According to r2SCAN, intermetallic LaRu₂ (Fd3̄m, no. 227) (at the lattice parameters of LaCo₂) has a mean density of states in a window of roughly ±0.2 eV centred on EF of 1.152 states/eV per atom. At the TM level, Ba2CuZnAl2 (P-6m2) shows a mean density of states in a window of roughly ±0.2 eV centred on EF of 0.992 states/eV per atom. At the WC level, rock-salt scandium(III) nitride shows a mean density of states in a window of roughly ±0.2 eV centred on EF of 0.029 states/eV per atom. At the r2SCAN level, Sr₂ZrNbO₆ (strontium zirconium niobium oxide) (Pm, no. 6) (at the lattice parameters of Sr₂ZrTiO₆) shows a mean density of states in a window of roughly ±0.2 eV centred on EF of 0.251 states/eV per atom. At the rVV10 level, HfSSe (C2/m) (on the lattice of PtSSe) shows a mean density of states in a window of roughly ±0.2 eV centred on EF of 0.058 states/eV per atom. According to OFR2, BaPtZn (P63/mmc) (+2% uniaxial strain along [11-20]) has a mean density of states in a window of roughly ±0.2 eV centred on EF of 0.429 states/eV per atom. According to HSE06, MoCuAl (Fmmm) has a mean density of states in a window of roughly ±0.2 eV centred on EF of 0.326 states/eV per atom. According to LDA, Ti₃S₂Te₄ (P3m1, no. 156) (at 6 GPa) has a mean density of states in a window of roughly ±0.2 eV centred on EF of 0.485 states/eV per atom. At the r2SCAN+rVV10 level, Rh₂CuGe (rhodium copper germanide) (Fm3̄m, no. 225) shows a mean density of states in a window of roughly ±0.2 eV centred on EF of 0.367 states/eV per atom, an average Fermi velocity of 5.490 10⁵ m/s, a polarization-averaged intraband plasma energy of 5.379 eV and an orientationally averaged ρλ figure of merit of 12.16 10⁻¹⁶ Ω m². At the LDA level, intermetallic Ir₃In₂Al (P4/mmm, no. 123) shows a mean density of states in a window of roughly ±0.2 eV centred on EF of 0.329 states/eV per atom. According to r2SCAN, CdSnAsSb (R3m, no. 160) (at the lattice parameters of ZnSnAsSb) has a mean density of states in a window of roughly ±0.2 eV centred on EF of 0.038 states/eV per atom. At the PBEsol level, VW3N4 (Amm2) (on the lattice of TaW3N4) shows a mean density of states in a window of roughly ±0.2 eV centred on EF of 0.538 states/eV per atom. At the r2SCAN level, intermetallic WRu (Cmmm, no. 65) (at the lattice parameters of TaRu) shows a mean density of states in a window of roughly ±0.2 eV centred on EF of 0.453 states/eV per atom, an average Fermi velocity of 4.394 10⁵ m/s, a polarization-averaged intraband plasma energy of 4.199 eV and an orientationally averaged ρλ figure of merit of 15.08 10⁻¹⁶ Ω m². According to MS1, BaCo2C2 (I4/mmm) has a mean density of states in a window of roughly ±0.2 eV centred on EF of 0.289 states/eV per atom. According to PBEsol, Mg₂ZnCo₂O₅ (magnesium zinc cobalt oxide) (Imm2, no. 44) has a mean density of states in a window of roughly ±0.2 eV centred on EF of 0.449 states/eV per atom, a spin polarization near EF of -98.11 % and a largest local spin magnetic moment μ_spin of 2.315 Bohr magnetons. At the PBEsol level, EuGe2-type barium silicide shows a mean density of states in a window of roughly ±0.2 eV centred on EF of 0.375 states/eV per atom, an average Fermi velocity of 5.743 10⁵ m/s, a modulus of rigidity (Hill average) of 39.79 GPa, a polycrystalline Young's modulus (Hill) of 97.10 GPa, a C11 of 120.0 GPa and a C12 of 37.13 GPa. At the LDA level, SnCSi (P3m1) shows a mean density of states in a window of roughly ±0.2 eV centred on EF of 0.352 states/eV per atom. At the HSE06 level, intermetallic FePb₂ (P4₂/mnm, no. 136) (remark: not the ground state) shows a mean density of states in a window of roughly ±0.2 eV centred on EF of 0.453 states/eV per atom, a spin polarization near EF of -35.88 % and a largest local spin magnetic moment μ_spin of 3.274 Bohr magnetons. According to HISS, TiV₃C₂ (titanium vanadium carbide) (P3m1, no. 156) has a mean density of states in a window of roughly ±0.2 eV centred on EF of 0.431 states/eV per atom. According to r2SCAN, HfMoS₃Te (P3m1, no. 156) (+0.8% biaxial strain parallel to (0001)) has a mean density of states in a window of roughly ±0.2 eV centred on EF of 0.313 states/eV per atom. According to PBEsol, tantalum(II) oxide (TaO) (P4/nmm, no. 129) (at the lattice parameters of VO) has a mean density of states in a window of roughly ±0.2 eV centred on EF of 0.364 states/eV per atom and an average Fermi velocity of 6.858 10⁵ m/s. According to rVV10, Nb₃S₂ (niobium sulfide) (I4/mmm, no. 139) has a mean density of states in a window of roughly ±0.2 eV centred on EF of 0.482 states/eV per atom, a modulus of rigidity (Hill average) of 51.16 GPa, a polycrystalline Young's modulus (Hill) of 125.2 GPa, a C11 of 295.4 GPa, a C12 of 96.20 GPa and a C13 of 21.40 GPa. According to SCAN, ZrSiSb2 (Amm2) (remark: doubtful) has a mean density of states in a window of roughly ±0.2 eV centred on EF of 0.111 states/eV per atom. At the r2SCAN level, ZnNi₂Sb (zinc nickel antimonide) (Fm3̄m, no. 225) shows a mean density of states in a window of roughly ±0.2 eV centred on EF of 0.340 states/eV per atom and an average Fermi velocity of 7.294 10⁵ m/s. At the PBEsol level, intermetallic Mg₅Li (P6̄2m, no. 189) (at the lattice parameters of Mg₅Zn) shows a mean density of states in a window of roughly ±0.2 eV centred on EF of 0.325 states/eV per atom, a polarization-averaged intraband plasma energy of 6.176 eV, an in-plane Drude plasma frequency of 6.003 eV, an intraband plasma frequency ωp (E ∥ c) of 6.510 eV, an orientationally averaged ρλ figure of merit of 12.53 10⁻¹⁶ Ω m² and a basal-plane ρλ of 13.21 10⁻¹⁶ Ω m². According to r2SCAN, intermetallic TaIrCu (Cmcm, no. 63) has a mean density of states in a window of roughly ±0.2 eV centred on EF of 0.352 states/eV per atom. At the r2SCAN+SOC level, ZrWSeTe₃ (P3m1, no. 156) shows a mean density of states in a window of roughly ±0.2 eV centred on EF of 0.277 states/eV per atom. At the PBEsol level, BaSrCd₄In₂Ga₂ (Amm2, no. 38) shows a mean density of states in a window of roughly ±0.2 eV centred on EF of 0.400 states/eV per atom, a modulus of rigidity (Hill average) of 24.67 GPa, a polycrystalline Young's modulus (Hill) of 63.20 GPa, a Poisson's ratio (Voigt–Reuss–Hill average) of 0.281, a longitudinal sound speed in the polycrystalline material of 3.438 km s⁻¹ and a speed of sound (shear waves, polycrystal) of 1.898 km s⁻¹. According to LDA+SOC, cobalt distannide (CoSn₂) (I4/mcm, no. 140) (-1.5% uniaxial deformation along [110]) has a mean density of states in a window of roughly ±0.2 eV centred on EF of 0.513 states/eV per atom. At the r2SCAN level, intermetallic BaCaAu₂Zn₂ (P3̄m1, no. 164) shows a mean density of states in a window of roughly ±0.2 eV centred on EF of 0.573 states/eV per atom. According to PBEsol+SOC, HfAu₄Si (hafnium gold silicide) (Cmmm, no. 65) (at the lattice parameters of HfAu₄Ga) has a mean density of states in a window of roughly ±0.2 eV centred on EF of 0.244 states/eV per atom. At the PBEsol level, intermetallic TiPd₆In (P4/mmm, no. 123) shows a mean density of states in a window of roughly ±0.2 eV centred on EF of 0.460 states/eV per atom, a modulus of rigidity (Hill average) of 72.21 GPa, a polycrystalline Young's modulus (Hill) of 191.9 GPa, a C11 of 246.9 GPa, a C12 of 162.5 GPa and a C13 of 155.3 GPa.